Simulation summary

formula, case, theory, remark, E_c(K) − E_CBM in the undoped host [eV], Δ(E_K − E_CBM) of the conduction valley at K on doping [eV], energy separation of the K valence valley below the VBM in the pristine host [eV], variation with doping of the valence-band valley depth at K below the VB maximum [eV]
2H-MoTe₂ (P63/mmc) substitutionally doped with arsenic to 4.1×10²⁰ cm⁻³ (1.56% of the tellurium sites), "layered bulk, neutral dopants in a periodic supercell, undoped r2SCAN+rVV10 lattice parameters, without SOC", TASK on r2SCAN+rVV10 geometries, not checked against measurements, 0.027, -0.020, 0.038, 0.057
2H-MoTe2 (P63/mmc) with O on 2.08% of the Te sites (5.4×10²⁰ cm⁻³), "bulk layered crystal, periodic array of neutral dopants, at the undoped r2SCAN+rVV10 lattice, no spin-orbit coupling", r2SCAN on r2SCAN+rVV10 geometries, not checked against measurements, 0.139, -0.059, 0.071, 0.092